First-principles data

According to harmonic transition-state theory on r2SCAN+rVV10//rev-vdW-DF2, the reaction SiH(CH3)3* → SiH(CH3)2* + CH3* on Ir(111) precovered with 1.9 hfac per nm² (1.61 nm² cell, hfac: hexafluoroacetylacetonate) (remark: the same calculation in rev-vdW-DF2 missed its lab check on clean surfaces' barriers; the barrier may be too high, as the path starts above the reactants' lowest state; may be too fast, as any rise to the separated fragments isn't counted; further bonds break past the saddle) has a log10 of the forward rate constant in s⁻¹ (200 °C) of -9.9, a log10 of the forward rate constant in s⁻¹ (300 °C) of -5.7, a log10 of the forward rate constant in s⁻¹ (400 °C) of -2.7 and a log10 of the reaction probability per collision from the gas (300 °C, if the layer doesn't block it) of -13.4.
According to r2SCAN with HSE06 band edges, a Pd$_{\mathrm{i}}$ center in cubic ordered Ga$_{0.75}$Al$_{0.25}$P (P-43m, No. 215) (an ordered alloy) (remark: not converged with the cell's size; a lower state may be missing; less sure for a partly filled d or f shell; a charge may not be stable) has a transition level above valence band (+1/0) of 0.04 eV and a transition level below conduction band (+1/0) of 2.24 eV.
According to r2SCAN+rVV10, one N2 molecule on free-standing monolayer 1H-MoS2 with a vacancy of one Mo and three of its S neighbours (cut from the upper face) (chemisorbed) (remark: the defect has reconstructed, with an atom moved to another site; one such state, which may not be the lowest) has a height of its centre of mass above the sheet's mid-plane of 2.28 Å, a lateral distance of its centre of mass from the defect's centre of 1.88 Å, an acute angle between the molecule's axis and the sheet's normal of 31 degrees, a Bader charge of the molecule of -0.12 e, a shortest distance from the molecule's N to the sheet's Mo of 2.21 Å and a N-N bond length in the molecule of 1.106 Å.
At the LAK on r2SCAN geometries level, an O atom (neighbours Ga at 1.93 Å (which has 5 O), Ga at 1.99 Å (5 O), In at 2.26 Å (6 O), In at 2.27 Å (6 O); 1.67 Å from the defect) at an O vacancy (charge +2; the missing O was bonded to 3 Ga; nearest metals Ga at 1.6 Å, Ga at 2.1 Å, Ga at 2.7 Å, Ga at 2.7 Å and In at 3.2 Å) in amorphous InGaZnO$_{4}$ cooled from the melt at 3 K/ps (remark: such values missed their lab check; a learned potential made the glass; includes a lasting rearrangement of the glass) shows a quadrupole coupling C_Q of ¹⁷O of 3.01 MHz and a field-gradient asymmetry η of 0.53.
At the PBE0-D3(BJ)/SMD//B3LYP-D4 with 12 explicit outer waters level, the reaction [Ce(H$_{3}$SiO$_{4}$)(H$_{2}$O)$_{7}$]³⁺ ⇌ [Ce(H$_{3}$SiO$_{4}$)(OH)(H$_{2}$O)$_{6}$]²⁺ + H⁺ in aqueous solution (ligand, in any protonation state: silicate) (remark: the same calculation in ωB97M-V/SMD missed its lab check; the method's mean absolute error on like measurements is 2.2 log units) shows a pKa at 25 °C of -1.8.
According to HSE06 on r2SCAN geometries, a Ga atom (bonded to 5 O; to 4 O without the defect; 3.14 Å from the defect) at an O vacancy with one H 3.1 Å away (charge -1; as H on metal; the missing O was bonded to 2 Ga and 1 Zn; the metals nearest to the vacant site are In at 1.8 Å, Zn at 2.1 Å, Ga at 2.7 Å, In at 3.0 Å and Ga at 3.1 Å) in amorphous phase of In-Ga-Zn-O with 1:1:2 cation stoichiometry (remark: such values missed their lab check; a learned potential made the glass; it may ionize in a larger cell; metals trap two of the electrons, and in HSE06 such forms are almost never as stable as charge +1) has a quadrupole coupling C_Q of ⁷¹Ga of 17.7 MHz.
According to PBEsol, the band of the bend of SiH bonded to Ge and two Si (2 modes per cell) beside the reacting site before the step SiH3CH3(g) → SiH2CH3* + H* (at two bonded surface atoms (bare Ge and bare Ge)) on otherwise hydrogen-covered silicon (110) face (1.3 nm² cell) has a harmonic wavenumber (intensity-weighted mean) of 583 cm-1.
According to r2SCAN on r2SCAN+rVV10 geometries, a C atom (in C12H28HfO4; bonded to H, O and 2 C; C-O 1.48 Å, C-C 1.51 Å) of reacted Hf(OiPr)4 (split into C9H21HfO3 (on O) and C3H7O (on Si)) on amorphous SiO2 with 4.1 OH per nm² (coverage 0.34 per nm²) (remark: one small patch, and a learned potential made the glass; the surface is metastable, as it has a lower form; other products may be lower) has a Bader charge of C (ground state) of 0.41 e, a Bader charge of C (with the core hole, counting its charge) of -0.60 e and an adsorbate's gain of Bader electrons with the core hole (which overstates the charge transfer) of 0.11.
According to r²SCAN, C on P's site next to a vacancy of P in zinc-blende InP (F-43m) (charge 0) (remark: such values missed their lab check, which had only other elements; one k-point can split like atoms by about 0.3 eV) has an initial-state In 3d binding-energy shift from the perfect crystal (one atom 4.0 Å from the defect's centre) of 0.46 eV, an initial-state In 3d binding-energy shift from the perfect crystal (one atom 4.2 Å from the defect's centre) of -0.17 eV, an initial-state P 2p binding-energy shift from the perfect crystal (one atom 4.7 Å from the defect's centre) of 0.19 eV, an initial-state P 2p binding-energy shift from the perfect crystal (one atom 5.3 Å from the defect's centre) of 0.12 eV, an initial-state P 2p binding-energy shift from the perfect crystal (mean over 4 atoms 5.4 Å from the defect's centre) of -0.08 eV and an initial-state P 2p binding-energy shift from the perfect crystal (one atom 5.5 Å from the defect's centre) of -0.02 eV.
According to PBEsol on HSE06 geometries, Sc$_{\mathrm{Hf}}$–Li$_{\mathrm{i}}$ in monoclinic HfO$_{2}$ (P2$_{1}$/c, No. 14) (charge +1, spin 1/2, about C1 symmetry, nucleus: Sc with 7 O at 2.04 to 2.27 Å and 1 Li at 2.43 Å, part of the defect, 2.19 Å from the atom with the most spin) (remark: not checked against measurements) has a quadrupole coupling eQVzz/h of ⁴⁵Sc of 9.35 MHz.
According to r2SCAN+rVV10//rev-vdW-DF2, CH$_{3}$C(CH)O(a) → CH$_{2}$C(CH)O(a) + H(a) on RuAl(110)-Al/Ru (remark: not checked against measurements; the slab's lower magnetic state isn't used) has a reaction energy (each species adsorbed separately) of -0.11 eV.
According to HSE06 (relaxed in HSE06) + transition-state theory with r2SCAN prefactors, interstitial H in amorphous In-Ga-Mg oxide (In:Ga:Mg = 1:1:1) (154-atom sample no. 5) (remark: a learned potential made the glass; the activation energy is too high, to judge by measurements on In-Ga-Zn oxides) has a log10 of the defect's diffusivity in cm²/s (at 100 °C, Fermi level at the conduction band minimum, with trapping at charge -1) of -26.2, a log10 of the defect's diffusivity in cm²/s (at 200 °C, Fermi level at the conduction band minimum, with trapping at charge -1) of -20.6, a log10 of the defect's diffusivity in cm²/s (at 300 °C, Fermi level at the conduction band minimum, with trapping at charge -1) of -16.9 and a log10 of the defect's diffusivity in cm²/s (at 400 °C, Fermi level at the conduction band minimum, with trapping at charge -1) of -14.4.
According to optB88-vdW on rev-vdW-DF2 geometries, an ordered monolayer of the amine C10H6F17N (R-NH2 → RNH2*, R = 1H,1H,2H,2H-perfluorodecyl) on bare Pd(111) (remark: not checked against measurements; r2SCAN+rVV10's magnetism here may be an artefact; a small difference, which magnifies errors) has a reaction energy per added molecule (on going from 2.54 to 3.05 per nm², negative if favourable) of -1.7 eV and a reaction energy per added molecule (on going from 3.05 to 3.81 per nm², negative if favourable) of -2.1 eV.
According to RPBE on rescaled rev-vdW-DF2 geometries, subsurface O_i in Pt(111) (the most weakly bound atom of an adsorbed layer of 10.6 O atoms/nm² (5 per cell), with the others left on the surface, most stable site up to 2.15 Å deep) (remark: the same calculation in rev-vdW-DF2 missed its lab check on pure metals; the layer reconstructs the surface, and other reconstructions may be lower) has an energy relative to O on the surface of 0.90 eV.
According to r²SCAN, a Ni$_{\mathrm{Mg}}$ center in B1 MgO (net spin 1 μB at charge +1 and 2 μB at charge 0) (remark: this method missed its lab check) has a transition level above valence band (+1/0) of 0.72 eV and a transition level below conduction band (+1/0) of 4.97 eV.
According to PBEsol on rescaled r2SCAN geometries, Cl trapped at a vacancy of Ti in TiSi2 (Cmcm) (Cl next to 8 Si, including the vacancy's formation, Cl taken from Cl2 gas, removed Ti referred to the pure element) (remark: not checked against measurements) has a solution energy (without zero-point energy) of 5.47 eV and a solution energy (with zero-point energy from r2SCAN) of 5.49 eV.
At the HSE06 ΔSCF on r2SCAN+rVV10 geometries level, a surface O atom (bonded to 2 H and 2 La; donating 2 H bonds to O; 0.3 Å above the adsorbate-free surface's top heavy atom) beside reacted acetic acid (split into C2H3O2 (on La) and H (on O)) on hydroxylated (0001) surface of hexagonal La$_{2}$O$_{3}$ with 10.0 OH groups per nm² (coverage 0.83 per nm²) (remark: its lab check passed, but had no case like this; one of several forms of this termination; the surface is metastable, as it has a lower form; other products may be lower; a little less sure, as it converged slowly) shows a core-level O 1s binding energy (from the vacuum level of the adsorbate-free surface, calibrated to one measured line) of 536.12 eV.
At the HISS level, a F$_{\mathrm{O}}$ center in sinoite (Si$_{2}$N$_{2}$O) (net spin 1 μB at charge 0 and 0 μB at charge -1, in a metastable form at charge 0) (remark: one charge is never the lowest (negative U); it has rearranged away from the named sites; one vibration describes it poorly; such values missed their lab check) shows a Huang Rhys factor (charge 0, from the geometry of charge -1) of 97, an effective phonon energy (charge 0, along the 0/-1 configuration coordinate) of 23 meV, a Huang Rhys factor (charge -1, from the geometry of charge 0) of 79, an effective phonon energy (charge -1, along the 0/-1 configuration coordinate) of 40 meV and an emission width at 0 K (hole capture at charge -1) of 0.62 eV.
At the transition-state theory on RPBE//r2SCAN+rVV10 level, the reaction TiCl2* → TiCl* + Cl* (further dissociation; following TiCl4 → TiCl3* + Cl* and then TiCl3* → TiCl2* + Cl*; the grafted Ti is bonded to four Co of the surface) on Co(0001) clean surface (0.84 nm² cell) (remark: not checked against measurements) shows a log10 of the rate constant of crossing the barrier in s⁻¹ (100 °C) of 6.4, a log10 of the rate constant of crossing the barrier in s⁻¹ (200 °C) of 7.7, a log10 of the rate constant of crossing the barrier in s⁻¹ (300 °C) of 8.6 and a log10 of the rate constant of crossing the barrier in s⁻¹ (400 °C) of 9.2.
At the r²SCAN level, an O atom (bonded to 3 In and 1 Ga at 2.13 to 2.29 Å) in amorphous In-Ga-Zn oxide (In:Ga:Zn = 5:1:3) (defect-free, quenched sample 6) (remark: such values missed their lab check; a learned potential made the glass) shows a quadrupole coupling C_Q of ¹⁷O of 3.06 MHz and a field-gradient asymmetry η of 0.62.
At the r²SCAN level, an O atom (bonded to 4 In at 2.10 to 2.46 Å) in amorphous phase of In-Ga-Zn-O with 3:1:1 cation stoichiometry (defect-free, quenched sample 6) (remark: such values missed their lab check; a learned potential made the glass) shows a quadrupole coupling C_Q of ¹⁷O of 2.66 MHz and a field-gradient asymmetry η of 0.38.
According to RPBE//rev-vdW-DF2, the rhodium (100) surface with adsorbed NH$_{3}$ (1.16 nm² cell) (remark: at best metastable in rev-vdW-DF2; a forced packing, past saturation) has a mean adsorption energy per adsorbate (negative if bound) (8.6 per nm²) of 0.15 eV.
According to r2SCAN+rVV10, the band of the twist of NH2 bonded to Hf and Si (one mode per cell) at the reacting site after the step N-H* + Hf(NEtMe)4 → N-Hf(NEtMe)3* + HNEtMe on β-Si$_{3}$N$_{4}$(0001) covered with NH$_{2}$ (6.0 nm⁻²) and NH (6.0 nm⁻²) (1.5 nm² cell) (remark: not checked against measurements; the product may have lower forms) has an infrared intensity (per cell, field normal to the surface) of 4.1 km/mol.
According to r²SCAN, a Zn atom (bonded to 5 O; to 4 O without the defect; 3.74 Å from the defect) at interstitial H (charge -1; as H on metal; nearest metals Zn at 1.6 Å, Zn at 1.7 Å, Zn at 2.0 Å, Zn at 2.7 Å and Zn at 3.4 Å) in amorphous gallium zinc oxide with an atomic Ga:Zn ratio of 1:2 (remark: not checked against measurements; a learned potential made the glass; usually not the lowest form at this charge; without the cell's charged background, about 0.2 eV higher per unit of positive charge; with the core hole its sign may differ) has an initial-state Zn 1s binding-energy shift (relative to its element's mean in the defect-free film) of -0.20 eV and an initial-state Zn 1s binding-energy shift (relative to the same atom without the defect) of -0.55 eV.